gaseous AlCl2(hfac), name: dichloro(hexafluoroacetylacetonato)aluminium / binary-encounter-Bethe (BEB) theory on G0W0 levels//ωB97X-D3(BJ) (remark: not checked against measurements) / electron energy at the peak of the ionization cross section 94 eV
gaseous BH(tBu)2, name: bis(tert-butyl)borane / binary-encounter-Bethe (BEB) theory on Hartree-Fock orbitals with an ωB97M-V threshold (remark: not checked against measurements) / electron energy at the peak of the ionization cross section 74 eV
gaseous GeMe(OH)2, name: dihydroxo(methyl)germanium / binary-encounter-Bethe (BEB) theory on G0W0 levels//ωB97X-D3(BJ) (remark: not checked against measurements) / electron energy at the peak of the ionization cross section 78 eV
gaseous HCO, name: formyl radical / binary-encounter-Bethe (BEB) theory on G0W0 levels//ωB97X-D3(BJ) (remark: not checked against measurements) / electron energy at the peak of the ionization cross section 90 eV
gaseous Si(NEt2)(OMe)3, name: (diethylamino)trimethoxysilane / binary-encounter-Bethe (BEB) theory on G0W0 levels//ωB97X-D3(BJ) (remark: not checked against measurements) / electron energy at the peak of the ionization cross section 78 eV
gaseous ZnCp2, name: bis(cyclopentadienyl)zinc / binary-encounter-Bethe (BEB) theory on G0W0 levels//ωB97X-D3(BJ) (remark: not checked against measurements) / electron energy at the peak of the ionization cross section 75 eV
gaseous SiH3, name: silyl radical / binary-encounter-Bethe (BEB) theory on G0W0 levels//ωB97X-D3(BJ) (remark: not checked against measurements) / electron energy at the peak of the ionization cross section 56 eV
gaseous pyrrole / binary-encounter-Bethe (BEB) theory on G0W0 levels//ωB97X-D3(BJ) (remark: not checked against measurements) / electron energy at the peak of the ionization cross section 72 eV
gaseous InF2Br, name: bromodifluoroindium / binary-encounter-Bethe (BEB) theory on G0W0 levels//ωB97X-D3(BJ) (remark: not checked against measurements) / electron energy at the peak of the ionization cross section 92 eV
gaseous tBuNHNH2, name: tert-butylhydrazine / binary-encounter-Bethe (BEB) theory on G0W0 levels//ωB97X-D3(BJ) (remark: not checked against measurements) / electron energy at the peak of the ionization cross section 74 eV
gaseous BFBr2, name: dibromofluoroborane / binary-encounter-Bethe (BEB) theory on G0W0 levels//ωB97X-D3(BJ) (remark: not checked against measurements) / electron energy at the peak of the ionization cross section 70 eV
gaseous SiCl3(O2CH), name: trichloro(formato)silane / binary-encounter-Bethe (BEB) theory on G0W0 levels//ωB97X-D3(BJ) (remark: not checked against measurements) / electron energy at the peak of the ionization cross section 78 eV
gaseous SeHI, name: hydridoiodoselenium / binary-encounter-Bethe (BEB) theory on G0W0 levels//ωB97X-D3(BJ) (remark: not checked against measurements) / electron energy at the peak of the ionization cross section 54 eV
gaseous LiI, name: lithium iodide / binary-encounter-Bethe (BEB) theory on G0W0 levels//ωB97X-D3(BJ) (remark: not checked against measurements) / electron energy at the peak of the ionization cross section 44 eV
gaseous Mg(allyl)2, name: bis(allyl)magnesium / binary-encounter-Bethe (BEB) theory on G0W0 levels//ωB97X-D3(BJ) (remark: not checked against measurements) / electron energy at the peak of the ionization cross section 66 eV
gaseous AlH(OMe), name: hydrido(methoxo)aluminium / binary-encounter-Bethe (BEB) theory on G0W0 levels//ωB97X-D3(BJ) (remark: not checked against measurements) / electron energy at the peak of the ionization cross section 68 eV